Computed values

rev-vdW-DF2 gives breakdown of SiIN(CH3)2 already adsorbed on Si/Ti-terminated Ti5Si3(0001) into N(CH3)2* and SiI* (remark: the program warned about an electronic state) a dTS(N-Si), breaking bond of 3.52 Å, an abs(ν_imag) at the TS, rigid slab of 110 1/cm, a net atomic Bader charges summed over the adsorbate in the transition state of -1.22 e and a ZPE correction to Ea,fwd of -0.06 eV.
rev-vdW-DF2 predicts that the cleavage of SiI2N(C(CH3)(NCH(CH3)2))(CH(CH3)2)* into N,N'-diisopropylacetamidinate (iPr-amd*) and SiI2* on Ni/Si-terminated NiSi(010) in the b < a < c setting (iPr-amd: N,N'-diisopropylacetamidinate) has a dTS(N-Si), breaking bond of 2.28 Å, an abs(ν_imag) at the TS, rigid slab of 93 1/cm, a net atomic Bader charges summed over the adsorbate in the transition state of -0.63 e and a ZPE correction to Ea,fwd of 0.00 eV.
rev-vdW-DF2 predicts that the reaction SiH3N(CH3)2* → N(CH3)2* + SiH3* on Si-terminated tetragonal WSi2(112) precovered with 18.5 W per nm² (1.24 nm² cell) (remark: the barrier may be too high, as the path starts above the reactants' lowest state; the layer is metastable; further bonds break past the saddle) has a dTS(N-Si), breaking bond of 2.23 Å, an abs(ν_imag) at the TS, rigid slab of 161 1/cm, a net atomic Bader charges summed over the adsorbate in the transition state of -0.93 e and a ZPE correction to Ea,fwd of -0.04 eV.